DFT results

compound & case & theory & interatomic distance r(Si-N) for the bond to the departing group [Å] & modulus of the imaginary frequency ω$_i$ [cm⁻¹] \\
\hline
second transition state in the aqueous cleavage of the Si-N bond of Si(NH2)2(OH)-NHSiH3 (a cluster model of silicon nitride) by acid hydrolysis with H3O⁺ & no further explicit waters, etchant at 1 mol/L, associative path; at this point: H transfer & B3LYP-D4/C-PCM & 1.915 & 1586 \\